Simulation summary

[HSE06] Pt7 Sn1 [Fm-3m], platinum-site nickel (next to 12 Pt), 1 in 28: electronic density of states near the Fermi level (within about 0.4 eV) = 0.609 states/eV per atom, spin polarization near the Fermi level = -20.91 %, max. atomic spin moment m_s = 1.452 μ_B
[PBEsol] Ru9 Sb8 Zn7 [Fm-3m], antimony-site tin (4-fold site), 1 in 8: electronic density of states near the Fermi level (within about 0.4 eV) = 0.722 states/eV per atom
[HLE17] V2GaC [P63/mmc]: electronic density of states near the Fermi level (within about 0.4 eV) = 0.676 states/eV per atom
[r2SCAN] Co3 Ga1 Mn2 [P-3m1], gallium-site aluminum, 1 in 6: electronic density of states near the Fermi level (within about 0.4 eV) = 0.791 states/eV per atom, spin polarization near the Fermi level = 26.75 %, net spin magnetisation per cell = 50 μ_B, max. atomic spin moment m_s = 3.079 μ_B
[HSE06] Cu4 Rb1 Se3 [P4/mmm], copper-site cadmium, 1 in 16: electronic density of states near the Fermi level (within about 0.4 eV) = 0.305 states/eV per atom
[HSE12] Ag3 Mg2 Sc2 [R-3m]: electronic density of states near the Fermi level (within about 0.4 eV) = 0.411 states/eV per atom
[PBEsol] silver bismuth ditelluride (AgBiTe2) [R-3m], tellurium-site antimony, 1 in 14: electronic density of states near the Fermi level (within about 0.4 eV) = 0.300 states/eV per atom
[OFR2] Al1 La5 Mg4 [P4/mmm]: electronic density of states near the Fermi level (within about 0.4 eV) = 1.000 states/eV per atom
[SOGGA11] Sr2NiGe2 [C2/m]: electronic density of states near the Fermi level (within about 0.4 eV) = 0.613 states/eV per atom
[BEEF-vdW] La3 Pt1 Rh2 Sn3 [P31m], neutral antisite platinum on the rhodium sublattice, 27-atom cell: electronic density of states near the Fermi level (within about 0.4 eV) = 0.504 states/eV per atom
[r2SCAN] NbIr3 [Pm-3m]: electronic density of states near the Fermi level (within about 0.4 eV) = 0.391 states/eV per atom
[rev-vdW-DF2] Ru1 Sc6 Te2 [P31m], scandium-site hafnium (11-fold site), 1 in 18: electronic density of states near the Fermi level (within about 0.4 eV) = 0.929 states/eV per atom
[r2SCAN+D3(BJ)] Pd1 S6 Ta2 [C2/m], sulfur-site bromine (site 2 of 3), 1 in 18: electronic density of states near the Fermi level (within about 0.4 eV) = 0.158 states/eV per atom
[r2SCAN] V11 W2 [R-3m], neutral vanadium vacancy (6-fold site), 52-atom cell: electronic density of states near the Fermi level (within about 0.4 eV) = 0.956 states/eV per atom
[r2SCAN] Cu3 Si2 Sr1 [P63/mmc], silicon-site aluminum, 1 in 12: electronic density of states near the Fermi level (within about 0.4 eV) = 0.349 states/eV per atom
[HSE06] ZrRhAl5 [P4/mmm], Zn substituting for Al (12-fold site), 5% Zn: electronic density of states near the Fermi level (within about 0.4 eV) = 0.217 states/eV per atom